Formula; Space group; System; Theory; Result
C10H16N2S2; P-1; at 1 GPa; r²SCAN+D4; hole conductivity effective mass (directional harmonic mean) 1.491 m_e
RhAg3Cu4; P2/m; +2.4% biaxial strain in the (001) plane; DFT-PBEsol; "DOS within ~0.2 eV of EF 0.507 states/eV per atom; strain energy per atom 12.58 meV per atom; mean biaxial stress (tension positive) 5.627 GPa"